Within r²SCAN+rVV10, the reaction Si-O + HCl → Si-Cl + H-O of one molecule with one Si-O bond in OSG (SiCOH) with one methyl group per three Si atoms (modeled as Si$_{30}$C$_{10}$O$_{55}$H$_{30}$) (single typical site: bond length 1.62 Å, Si under attack with 4 O neighbors, departing O with 2 Si neighbors and a bond angle of 132°) (remark: this method missed its lab check on reaction energies; the glass is a bond-switching model) is found to have a change in Gibbs free energy on reaction at 1 bar per gaseous species and 25 °C of 1.10 eV, a change in Gibbs free energy on reaction at 1 bar per gaseous species and 400 °C of 1.64 eV and a change in Gibbs free energy on reaction at 1 bar per gaseous species and 900 °C of 2.32 eV.
Within transition-state theory on ωB97M-V//r²SCAN+rVV10, tetrakis(ethylmethylamido)hafnium adsorbed on a full inhibitor layer of (dimethylamino)trimethylsilane (bound by SiMe3(NMe2) + H* → SiC3H9* + C2H7N; 2.8 per nm²), less one molecule per cell, on amorphous SiO$_{2}$ surface with an OH density of 4.1 nm⁻² (at a gas pressure of 10 Pa, in a 1.45 nm² simulation cell) (remark: not checked against measurements; one patch of a glass that a learned potential made; the slab has a lower form; with estimated vibrations) is found to have a log10 θ$_{mol}$,eq (fractional, non-reactive) at 250 °C of -8.5.
the gas-phase dissociative ionization e⁻ + CuCp(C2H4) → CuCp + C2H4⁺ + 2 e⁻ was studied in r²SCAN-D4//ωB97X-D3(BJ) (remark: not checked against measurements), where its minimum energy thermochemically required for the reaction at 0 K equals 12.41 eV.
Cl on C's site in 4H-SiC [P63mc] (4H polytype, charge +3, on the C site with 4 Si at 1.89 Å, atom: C with 4 Si at 1.82 to 1.91 Å, 3.2 Å from the defect) was studied in HSE06 ΔSCF on r²SCAN geometries (remark: such values missed their lab check), where its C 1s binding energy shift with respect to the corresponding site in the pristine bulk equals 1.39 eV and its C 1s binding energy minus its site-averaged value in the defect-free lattice equals 1.36 eV.